BeHg4Se3TeS in C2 by OFR2 (remark: doubtful: it includes the strain energy of another functional's geometry) → mixing energy relative to BeHg₄Se₃Te₂ and BeHg₄Se₃S₂ in the Imm2 structure -1.028 meV atom⁻¹